First-principles data

compound; space group; case; method; result
ordered Hf₁.₅Zr₀.₅Rh; P4/mmm; Zr(Hf)⁰ defect (13-fold site), calculated in a cell of 24 atoms; vdW-DF3-opt1; N(E) within ~0.4 eV of EF 0.853 states/eV per atom
AgZn2Ga; R3m; In substituting for Zn (site 1 of 2), 25% In; PBEsol; N(E) within ~0.4 eV of EF 0.297 states/eV per atom
Mn₃Fe₃Co₂Ni₄; P4mm; Pt(Ni) defect (site 1 of 4), 25% Pt doping; PBEsol; "N(E) within ~0.4 eV of EF 1.211 states/eV per atom; spin polarization ratio near the Fermi energy 12.79 %; largest on-site spin moment 2.605 Bohr magnetons"
α-tin(II) oxide; P4/nmm; Mo(Sn) defect, 1 out of 16; HSE06; "N(E) within ~0.4 eV of EF 0.035 states/eV per atom; spin polarization ratio near the Fermi energy 70.80 %; total spin magnetic moment of the cell 3.998 Bohr magnetons"
Mg₄Ta₃TiN₈; R3̄m; V(Mg)⁰ defect (site 1 of 2), calculated in a cell of 32 atoms; r²SCAN; N(E) within ~0.4 eV of EF 0.237 states/eV per atom
ordered Hf₀.₂Zr₀.₇Ti₀.₁Zn; I4mm; -; r²SCAN; "N(E) within ~0.4 eV of EF 0.463 states/eV per atom; ΔH_mix relative to HfZr₄Zn₅ (P4/mmm) and HfTi₄Zn₅ (P4/mmm) 5.185 meV per atom"
Ta3Mo5; Im-3m; neutral Ta vacancy, 32-atom cell; mBEEF; N(E) within ~0.4 eV of EF 0.692 states/eV per atom
YScIr; P31m; -; r²SCAN; N(E) within ~0.4 eV of EF 0.981 states/eV per atom